C<sub>12</sub>H<sub>8</sub>N<sub>6</sub>O<sub>2</sub>S<sub>2</sub> (P-1, #2) by r²SCAN+rVV10 => per-atom electron population of the occupied N(2p) states 3.3, occupied N 2p band centre relative to the VBM -5.35 eV, per-atom electron population of the occupied S(3p) states 3.1, occupied S 3p band centre relative to the VBM -5.05 eV
La<sub>4</sub>YPd<sub>15</sub> (P4/mmm, #123) by DFT-r2SCAN => DOS(E<sub>F</sub>) 0.24 per eV per atom
ZrPdAl2 (P4/mmm) by DFT-r2SCAN => size of the Pd NMR quadrupolar coupling C<sub>Q</sub> 13.9 MHz, highest nuclear quadrupole resonance frequency of palladium 4.16 MHz, electric field gradient (EFG) V<sub>zz</sub> at aluminum nuclei -1.16 ×10²¹ V/m², (V<sub>xx</sub> − V<sub>yy</sub>)/V<sub>zz</sub> at the Al site 0.00, size of the Al NMR quadrupolar coupling C<sub>Q</sub> 4.12 MHz, highest nuclear quadrupole resonance frequency of aluminum 1.23 MHz
BaIn<sub>2</sub>As<sub>2</sub> (P2<sub>1</sub>/m, #11) by r²SCAN+rVV10 shifted to the HSE06 gap => index of refraction along a at a wavelength of 589 nm 3.94, RI at 589 nm (along b) 4.33, refractive index along c* at a wavelength of 589 nm 4.34
ZnAt<sub>2</sub> (P4<sub>2</sub>/nmc, #137) by r²SCAN+rVV10 => effective mass of electrons in the (001) plane 0.15 m_e, electron mass parallel to the c-axis 0.18 m_e
Tl(NH<sub>3</sub>)<sub>2</sub>Cl (C2/c, #15) by r²SCAN+rVV10 shifted to the HSE06 gap => energy at which direct absorption first reaches 1 per micrometre 4.57 eV, computed absorption edge offset above E<sub>g</sub> 0.19 eV, energy at which direct absorption first reaches 10 per micrometre 4.75 eV, direct absorption coefficient at 589 nm 0.00 per μm, ideal solar conversion efficiency of a 0.5 micron thick PV cell without phonon-assisted absorption 0.0 %
Li<sub>2</sub>WSiN<sub>4</sub> (I-4, #82) by r²SCAN+SOC => spin splitting of the valence band 150 meV, spin-orbit-induced spin splitting in the conduction band 0.00 meV, conduction band spin splitting parameter α<sub>c</sub> 0.10 eV Å
CaLa2Ru (R3m) by DFT-r2SCAN => size of the Ru NMR quadrupolar coupling C<sub>Q</sub> 27.4 MHz, highest nuclear quadrupole resonance frequency of ruthenium 8.22 MHz
C<sub>10</sub>H<sub>15</sub>LiO<sub>2</sub>S (P-1, #2) by r²SCAN+rVV10 shifted to the HSE06 gap => static index of refraction (electronic only) 1.69, high-frequency dielectric constant 2.84, index of refraction at 589 nm 1.71, long-wavelength Δn 0.187, refractive-index anisotropy at 589 nm 0.207, constringence 33
Sr<sub>2</sub>EuCu<sub>2</sub>NbO<sub>8</sub> (I4/mcm, #140) by DFT-r2SCAN => modulus of elasticity in shear 78.6 GPa, elastic modulus 199 GPa, Poisson's ratio 0.27, calculated density 6.45 g/cm3, modulus of hydrostatic compression 140 GPa, universal elastic anisotropy (A<sub>U</sub>) 0.41
Ca<sub>2</sub>Ni<sub>4</sub>SnAs<sub>3</sub> (P-4m2, #115) by DFT-r2SCAN => mean Ca Bader volume 13.2 Å³, mean Ni Bader volume 14.6 Å³, mean Sn Bader volume 20.5 Å³, mean As Bader volume 21.2 Å³
MnTe<sub>5</sub> (Cmmm, #65) by r²SCAN+rVV10 => unsigned on-site spin magnetic moment (Mn, w/ SOC) 4.22 Bohr magnetons
FeGa<sub>2</sub>Se<sub>4</sub> (P-42m, #111) by DFT-r2SCAN => modulus of elasticity in shear 26.4 GPa, elastic modulus 66.8 GPa, Poisson's ratio 0.26, calculated density 5.00 g/cm3, modulus of hydrostatic compression 47.1 GPa, universal elastic anisotropy (A<sub>U</sub>) 1.1
Sr2Ni3IrAs4 (P-4m2) by DFT-r2SCAN => mean Sr Bader volume 16.8 Å³, mean Ni Bader volume 13.7 Å³, mean Ir Bader volume 21.6 Å³, mean As Bader volume 19.8 Å³
La<sub>2</sub>SbN (P4/nmm, #129) by r²SCAN+rVV10 => absorptive part of the interband relative permittivity at 3 eV 9.7, absorptive part of the interband relative permittivity at 5 eV 9.0
CaSO<sub>3</sub> (Ama2, #40) by r²SCAN shifted to the HSE06 gap => static index of refraction (electronic only) 1.71, high-frequency dielectric constant 2.93, index of refraction at 589 nm 1.73, long-wavelength Δn 0.128, refractive-index anisotropy at 589 nm 0.136, constringence 51
KEuMo<sub>2</sub>O<sub>8</sub> (P-1, #2) by DFT-r2SCAN => mean K Bader volume 18.9 Å³, mean Eu Bader volume 14.7 Å³, mean Mo Bader volume 10.0 Å³, mean O Bader volume 15.0 Å³
TlIn4S5Br (P21/m) by DFT-r2SCAN => E_above_hull 0.0 meV atom⁻¹, cohesive energy per atom 3.31 eV/atom, calculated density 5.45 g/cm3, formation energy with SOC -0.772 eV/atom
Ba<sub>2</sub>InGaS<sub>5</sub> (Cmc2<sub>1</sub>, #36) by r²SCAN+rVV10 shifted to the HSE06 gap => static index of refraction (electronic only) 2.33, high-frequency dielectric constant 5.43, index of refraction at 589 nm 2.45, long-wavelength Δn 0.071, refractive-index anisotropy at 589 nm 0.083, energy at which direct absorption first reaches 1 per micrometre 3.03 eV
Ta<sub>2</sub>Mo (I4/mmm, #139) by DFT-r2SCAN => ω<sub>p</sub> 6.70 eV, rms electron group velocity at E<sub>F</sub> 5.59 ×10⁵ m/s, ρ<sub>0λ</sub> product 6.93 ×10⁻¹⁶ Ω m², ħω_p,min 5.05 eV, largest intraband plasma frequency 7.38 eV, ρ<sub>0λ</sub> along the best axis 5.73 ×10⁻¹⁶ Ω m²
Cs<sub>2</sub>NbI<sub>4</sub>Br<sub>2</sub> (I4/mmm, #139) by r²SCAN+rVV10 => shortest Nb–Br bond length 2.53 Å, shortest Nb–I bond length 2.84 Å, shortest Cs–I bond length 3.93 Å
MgMnSc4S8 (R3m) by DFT-r2SCAN => energy offset ΔE to the next same-spin valence band 0.00 eV
PdZn<sub>2</sub>Al<sub>6</sub> (Immm, #71) by DFT-r2SCAN => 400–700 nm absorption cross section per volume of a sphere in water in the small-particle limit 7.3 μm²/μm³, 700–1350 nm absorption cross section per volume of a sphere in water in the small-particle limit 8.1 μm²/μm³
HgBeS2 (I-42d) by DFT-r2SCAN => size of the S NMR quadrupolar coupling C<sub>Q</sub> 5.03 MHz, highest nuclear quadrupole resonance frequency of sulfur 2.53 MHz